Calculated properties

Compound, Space group, System, Method, Remark, Result, observed
tetragonal Pd5GaAs, P4/mmm, -, r2SCAN meta-GGA, -, net magnetization 0.00 μ_B/atom, -
PbBi, Cmcm, (111) surface, optB86b-vdW, -, surface energy per unit area 0.45 J/m^2, -
Co3GaGe2, P6/mmm, -, r2SCAN meta-GGA, -, rms electron velocity at the Fermi level 3.96 10⁵ m/s; a-axis plasma energy ħω_p 2.10 eV; plasma frequency along the b axis 2.10 eV; Drude plasma frequency for E ∥ c 4.66 eV, -
orthorhombic yttrium diselenide (YSe2), Immm, -, r2SCAN meta-GGA, -, net magnetization 0.00 μ_B/atom, -
Ca4Al2Sb2Se3, P-3m1, "neutral Se vacancy, Se-rich", r2SCAN meta-GGA, -, E_form 5.16 eV, -
trigonal GaHf2NTe2, P-3m1, -, r2SCAN meta-GGA, -, theoretical density 8.92 g/cm^3; energy relative to the most stable decomposition products 361 meV per atom; E_coh per atom 4.94 eV atom⁻¹; density of states at the Fermi level 0.40 per eV per atom, -
cubic TaW7, Im-3m, -, r2SCAN meta-GGA, -, net magnetization 0.00 μ_B/atom, -
orthorhombic HfWSi, Pnma, (112) surface, r2SCAN meta-GGA, -, surface energy per unit area 2.56 J/m^2, -
CdAl2SnAs4, I-4, -, r2SCAN+rVV10, -, incompressibility 68 GPa, -
CsGaSi3P4, P21/m, -, HSE06 hybrid DFT, -, theoretical E_gap 2.10 eV, -
tetragonal FePd2Au2, I4/mmm, -, r2SCAN meta-GGA, the magnetic order is undecided, maximum magnetic moment on an individual atom 3.43 μ_B; Js 0.00 T; spin polarization ratio at the Fermi energy (absolute value) 0.00 %; energy of the lowest non-ferromagnetic order relative to the ferromagnetic state -3 meV per magnetic atom, -
rock-salt ZrC, Fm-3m, -, r2SCAN meta-GGA, -, incompressibility 231 GPa, "bulk modulus 220 GPa (single crystal, 298 K)"
monoclinic Ca2Ir2Sn, C2/c, -, r2SCAN meta-GGA, -, enthalpy of formation -0.65 eV atom⁻¹, -
Sr14Ni7O27, P3, -, r2SCAN meta-GGA, -, theoretical direct gap Eg^dir 1.21 eV, -
triclinic AuV2O6, P-1, -, r2SCAN+U, -, volume 14.8 A^3/atom, -
tetragonal NaLaTa2O7, P4122, -, HSE06 hybrid DFT, -, theoretical direct gap Eg^dir 3.38 eV, -
rhombohedral Sn3Ge5O12, R-3, -, r2SCAN meta-GGA, -, incompressibility 37 GPa, -
orthorhombic ZnGe2O5, Cmcm, -, HSE06 hybrid DFT, -, net magnetization 0.00 μ_B/atom, -
monoclinic Ba2LaTaO6, P21/c, -, r2SCAN meta-GGA, -, volume 16.2 A^3/atom, -
orthorhombic TbIrSe3, Pnma, -, r2SCAN+rVV10, -, volume 20.8 A^3/atom, -
trigonal K2Na4Sr12O15, P-3m1, -, HSE06 hybrid DFT, -, theoretical E_gap 2.09 eV, -
orthorhombic Ti5N6, Cmme, -, r2SCAN meta-GGA, -, net magnetization 0.00 μ_B/atom, -
trigonal CaBeAlPN4, P31, -, HSE06 hybrid DFT, -, theoretical direct gap Eg^dir 5.14 eV, -
Li9Ni8Al19, P-31m, no spin, r2SCAN meta-GGA, -, volume 12.7 A^3/atom, -
monoclinic AgIn23Sb8S48, Pm, -, HSEsol, -, theoretical Eg^SOC 0.98 eV; theoretical density 4.77 g/cm^3; energy relative to the most stable decomposition products 54 meV per atom, -
tetragonal Pd8GeS, P-4, -, r2SCAN+rVV10, -, enthalpy of formation -0.26 eV atom⁻¹, -
orthorhombic MgZn2O3, Immm, -, r2SCAN meta-GGA, -, shear modulus 90 GPa; Young's modulus 231 GPa, -
TiWReAu, P4/nmm, -, r2SCAN meta-GGA, -, theoretical density 16.15 g/cm^3; energy relative to the most stable decomposition products 104 meV per atom; E_coh per atom 6.18 eV atom⁻¹; density of states at the Fermi level 0.79 per eV per atom, -
monoclinic Ca3ScAlSiS8, Pc, -, r2SCAN meta-GGA, -, net magnetization 0.00 μ_B/atom, -
triclinic InGa2S4, P1, (010) surface, r2SCAN+rVV10, -, surface energy per unit area 0.49 J/m^2, -
Y4V3SiO16, Cm, -, r2SCAN+U, -, incompressibility 140 GPa, -
monoclinic Hg4Cd30Te, C2/m, -, r2SCAN+rVV10, -, incompressibility 50 GPa, -